formula; symmetry; case; method; intraband plasma frequency [eV]
cubic Sr₄TiTa₃O₁₂; No. 229; -; r2SCAN, from the optical spectrum; 4.31
orthorhombic IrIn₂; No. 70; -; r2SCAN, from the optical spectrum; 4.63
tetragonal Sc₂₃VO₃₂; No. 123; wavelength: 633, thickness: 10; r2SCAN, from the optical spectrum; 3.80
tetragonal PtCu₃Be₄; No. 139; -; r2SCAN, from the optical spectrum; 8.22
double perovskite Sr₂VMoO₆; -; -; r2SCAN, from the optical spectrum; 2.15
orthorhombic YMnC₂; No. 63; -; r2SCAN, from the optical spectrum; 2.80
PtAlSi; F-43m; -; r2SCAN, from the optical spectrum; 7.27
tetragonal LaSnF; No. 129; -; r2SCAN, from the optical spectrum; 4.12